DFT results

Rh9 Sc2 Ta1 (P4/mmm), neutral vacant scandium site (Vac_Sc), 48-atom cell by r²SCAN → density of states N(E) averaged over approximately E_F ± 0.4 eV 0.851 states/eV per atom
Cd1 Pb2 Sn1 Te4 (R3m), (11-20) facet, 8.9 Å film by r²SCAN → surface energy per unit area 0.2 J m-2
Al4 Co1 Ge2 Y2, film with its surfaces parallel to the (001) planes, about 10 Å thick (on the ordered crystal's own axes) by PBEsol+DMFT → calculated bandgap 0.0 eV
rutile hafnium oxide by r2SCAN+rVV10 → harmonic average of the effective mass of holes over crystal directions 1.910 m_0
Cu2 Ga3 La1 (P6/mmm), gallium-site lead (Pb_Ga), 1 in 18 by r²SCAN → a-axis length 5.441 Å, c-axis length 4.103 Å, average distance from the impurity site to the 8 nearest atoms 2.843 Å, per-atom volume change ΔV/V_0 2.277 %
Co1 Mn1 Ni10 Pd2 Pt2 (I4/mmm) by r²SCAN → density ρ 11.24 g cm⁻³, avg. NN distance r_NN 2.489 Å, a-axis length 5.262 Å, c-axis length 13.91 Å, mean nearest-neighbour (NN) distance of cobalt for a coordination number of 12 2.500 Å, mean nearest-neighbour (NN) distance of manganese for a coordination number of 12 2.546 Å
Ag2 Cd1 S3 Se1 Si1 (Cm), (010) facet, 7.8 Å film by HISS+SOC (remark: doubtful: it includes the strain energy of another functional's geometry) → surface energy per unit area 0.4 J m-2
As1 Co1 Ni1 (F-43m) by PBEsol → bulk modulus K 190 GPa
Cr1 S8 Sb3 (R-3m) by r2SCAN+rVV10 → formation enthalpy -0.4 eV/atom
C (carbon) (P6/mmm), boron on a lattice site (B_C), 1 in 36 by MS-PBEl (remark: doubtful: it includes the strain energy of another functional's geometry) → energy of substitution 1.0 eV
Ge1 In1 Mg2 Sr1 (I4mm), magnesium-site gold (Au_Mg), 1 in 10 by r²SCAN → density of states N(E) averaged over approximately E_F ± 0.4 eV 0.236 states/eV per atom
RhNi (I41/amd) by r2SCAN+SOC → density of states N(E) averaged over approximately E_F ± 0.4 eV 1.558 states/eV per atom